Ag$_3$Cu$_5$Rb$_2$Fr$_6$ (Fmmm) by r²SCAN+SOC (remark: doubtful: it includes the strain energy of another functional's geometry) => formation energy 0.42 eV per atom
Al$_5$CuPtSr (Imm2) by SevenNet-0 (machine-learned potential) => formation energy -0.55 eV per atom
Y$_8$C$_2$Bi$_3$Sb (Amm2) by r2SCAN meta-GGA => formation energy -0.89 eV per atom
Ti2TaW2Mo4 (C2/m) by WC (remark: doubtful: it includes the strain energy of another functional's geometry) => formation energy -0.13 eV per atom
MoWSnS$_6$ (Cm) by r²SCAN+D3(BJ) => formation energy -0.64 eV per atom
In$_2$Rh (Fm$\bar{3}$m) by r²SCAN+SOC => formation energy -0.40 eV per atom
Cu$_2$Ag (P3$_1$12) by MACE-MPA-0 (machine-learned potential) => formation energy 0.10 eV per atom
NbW4S5Se5 (Cm) by r²SCAN+D3(BJ) => formation energy -0.87 eV per atom
AgNCO (P2$_1$/m) by r2SCAN meta-GGA (remark: doubtful: it includes the strain energy of another functional's geometry) => formation energy -0.30 eV per atom; vs measured: formation enthalpy -95.4 kJ/mol
SnZrTe$_{10}$ (Amm2) by rev-vdW-DF2 => formation energy -0.19 eV per atom
ordered CsFe$_2$Sb$_{0.5}$P$_{1.5}$ (Amm2) by r2SCAN meta-GGA => formation energy -0.23 eV per atom
Ca$_4$Zn$_2$N$_2$BiSb (I4/mmm) by r2SCAN meta-GGA => formation energy -0.85 eV per atom